{"compound": "AuCl2", "space_group": "P-1", "method": "HSE06", "computed band gap [eV]": 1.48}
{"compound": "BeLa2P4", "space_group": "I-42d", "method": "DD-r2SCANH with spin-orbit coupling", "computed band gap [eV]": 0.65}
{"compound": "Al2Si2O5(OH)4·H2O", "space_group": "P1", "method": "r2SCAN+rVV10", "computed band gap [eV]": 5.64}
{"compound": "Ba3Ca3P2S4", "space_group": "P-62m", "method": "HSEsol", "computed band gap [eV]": 1.40}
{"compound": "TlRbCl4", "space_group": "I4_1/a", "method": "HSE06", "computed band gap [eV]": 3.80}
{"compound": "SnAu2BaSe4", "space_group": "I222", "method": "DD-r2SCANH with spin-orbit coupling", "computed band gap [eV]": 1.44}
{"compound": "TiWCo2Ge2", "space_group": "I-42d", "method": "HSE06", "computed band gap [eV]": 1.60}
{"compound": "Lu2Se3", "space_group": "P21/m", "method": "HSE06", "computed band gap [eV]": 1.60}
{"compound": "AuRbBr2", "space_group": "I-42m", "method": "DD-r2SCANH with spin-orbit coupling", "computed band gap [eV]": 4.21}
{"compound": "Bi3Cd4Cs", "space_group": "P4/mmm", "method": "r2SCAN", "computed band gap [eV]": 0.00}
{"compound": "Co23Lu6", "space_group": "Fm-3m", "method": "r2SCAN", "computed band gap [eV]": 0.00}
{"compound": "La3AsO6", "space_group": "P1", "method": "HSE06", "computed band gap [eV]": 3.93}